Computed values

At the r2SCAN level, La₅Sb₄Te(105) (Immm, No. 71) shows a workfunction of 3.34 eV. At the r2SCAN level, Y₂Co₂Cu(001) (Immm, No. 71) shows a workfunction of 2.60 eV.